First-principles data

Task: estimate the SCAN+rVV10 result for Sb on the Mo site (site 3 of 4) in TiMo7N8 (space group P-6m2, #187) (14.3% Sb-doped).
Answer: density of states within about 0.4 eV of the Fermi level 0.334 states/eV per atom

Task: estimate the LDA result for a (100)-oriented Ti5Ge surface (space group Cmmm, #65) (7.8 Å slab) (remark: doubtful: it includes the strain energy of another functional's geometry).
Answer: surface energy 1.97 J/m²

Task: estimate the PET-OMAD-S (machine-learned potential) result for Lu substituting for Y in LaY2Ir7Cu2 (space group C2/m) (1 in 6).
Answer: substitution energy 0.37 eV

Task: estimate the r²SCAN result for Au4InBi (space group Cmcm, #63).
Answer: lattice constant a 3.931 Å, lattice constant b 18.71 Å and lattice constant c 6.899 Å

Q: What does SCAN+rVV10 give for Mg2RhIn (space group Cmcm, #63) (remark: doubtful: it includes the strain energy of another functional's geometry)?
A: The energy of mixing from Rh3In and Mg3In in the P63/mmc structure is -281.9 meV/atom.

Task: estimate the r²SCAN+rVV10 result for ZrSnTe10 (space group Amm2).
Answer: mean distance from Sn to its 8 nearest neighbours 3.172 Å

Task: estimate the SevenNet-l3i5 (machine-learned potential) result for neutral Li at an interstitial site in Pb4Cd3SnSe8 (space group Pm, #6) (32-atom supercell, referenced to the pure elements).
Answer: defect formation energy -0.81 eV

Task: estimate the MGGAC result for the (100) surface of KInTe2 (space group I4/mcm) (8.6 Å film).
Answer: ionization potential 6.07 eV